1. GaIn9Pb2 in Pmmm: DFT-LDA (remark: doubtful: it includes the strain energy of another functional's geometry) ΔHf 0.0 eV/atom
2. Co3Fe5NiPd in P4mm, (1 1 0)-oriented surface, thickness t = 7.6 Å: DFT (PBEsol) (remark: doubtful) DOS near EF (about ±0.2 eV) 0.856 states/eV per atom, near-EF spin polarization -56.24 %
3. MgAgAs-type AuSnTm, (1 1 0)-oriented surface, thickness t = 4.7 Å: DFT (PBEsol) avg. NN distance rNN 2.806 Å, slab thickness between the outermost nuclei 2.577 Å, minimum distance between any two atoms 2.805 Å
4. GaGeMn in I4/mmm, (0 0 1)-oriented surface, thickness t = 5.7 Å: PBEsol+DMFT largest paramagnetic-state d-shell local moment at long times 2.449 μ_B, maximum equal-time d-shell moment 2.925 μ_B
5. SrAg2Al5 in Immm, Li substituting for Ag, 1 in 8: r2SCAN+D3(BJ)-ATM DOS near EF (about ±0.4 eV) 0.271 states/eV per atom
6. Ba2Br3ClH2 in Pm: hybrid DFT (HSE06) (remark: doubtful: it includes the strain energy of another functional's geometry) formation energy referenced to the P2/m phases of BaHBr2 and BaHCl2 7.179 meV/atom
7. Al2Hf3Nb in P-3m1, (11-20)-oriented surface, thickness t = 9.5 Å: vdW-DF-cx work function φ 4.0 eV
8. Al2AsGa2Sb3 in Cm: PET-MAD-S 1.6 (machine-learned potential) lowest q = 0 optical phonon frequency ν_opt (minus sign if imaginary) 48.64 1/cm
9. Ca5GaGe2 in I4/mcm, Si-on-Ge substitution (Si_{Ge}), sublattice concentration 1/8: MACE-MPA-0 (machine-learned potential) substitutional energy 0.3 eV
10. Ag3Te2 in P-42_1m, (0 0 1)-oriented surface, thickness t = 10.2 Å: DFT (r2SCAN) specific surface energy 0.3 J m⁻²
11. Al3PAs2 in C2, (100) surface, 11.9 Å film: hybrid DFT (HSE06) avg. NN distance rNN 2.383 Å, slab thickness between the outermost nuclei 10.44 Å, minimum distance between any two atoms 2.325 Å
12. ecandrewsite (zinc metatitanate), Pb-on-Ti substitution (Pb_{Ti}), sublattice concentration 1/8: WC (remark: doubtful: it includes the strain energy of another functional's geometry) substitutional energy 7.4 eV